Calculated properties

DFT-PBEsol predicts that MnNiSn (P63/mmc) has a K0 of 130 GPa.

DFT-r2SCAN gives Co6GaAl5 (Cmmm, No. 65) (+1% (001) biaxial strain) a volume per atom of 11.4 Å³/atom.

rMS-RPBEl gives Fe3In (P63/mmc, No. 194) (two-up, one-down spin sequence) a density of states within about 0.2 eV of the Fermi energy of 0.877 states/eV per atom, a spin polarization near the Fermi level of -1.69 % and a max. atomic spin moment ms of 2.511 μB.

HSE06+D3 gives PS3F (Pc, No. 7) a computed smallest valence-to-conduction band gap at the same k-point of 3.466 eV and a hole effective mass mh* harmonically averaged over directions of 1.372 m_0.

DFT (LDA) gives MnNiS2 (P-4m2) a computed band-gap energy of 0.00 eV.

DFT-r2SCAN gives TaNbFe (Fmmm, No. 69) a density of states within about 0.2 eV of the Fermi energy of 0.956 states/eV per atom.

DFT-PBEsol gives Ga4Al2As3Sb3 (P3m1, No. 156) a Voigt–Reuss–Hill shear modulus of 32.89 GPa, an isotropic Young's modulus in the Voigt–Reuss–Hill (VRH) scheme of 83.22 GPa, a C11 of 106.8 GPa, a C12 of 38.53 GPa, a C13 of 30.44 GPa and a C33 of 119.8 GPa.

PET-OMat-S (machine-learned potential) predicts that Ta2CoSi2 (P4/mbm) has a volume per atom of 14.2 Å³/atom.

DFT-PBEsol gives RuCu2 (Cmcm, No. 63) a computed band-gap energy of 0.00 eV.

MS-B86bl predicts that Pt3Ni4 (Immm) (spins ferromagnetic) (remark: doubtful: it includes the strain energy of another functional's geometry) has a formation enthalpy of -0.12 eV per atom.

DFT-HSE06 predicts that CaSn2Te3 (P-3m1, No. 164) has a computed smallest valence-to-conduction band gap at the same k-point of 1.028 eV and a median optical transition energy of 2.958 eV.

DFT-r2SCAN predicts that VTiTaGe3 (Imm2, No. 44) (at 10 gigapascals) has a lattice parameter along the a axis of 3.567 Å, a b-axis lattice constant of 5.041 Å, a lattice constant c of 10.60 Å, a mass per unit volume of 8.667 g cm⁻³, an average nearest-neighbor distance ⟨dNN⟩ of 2.483 Å and a smallest first-neighbour distance of germanium of 2.437 Å.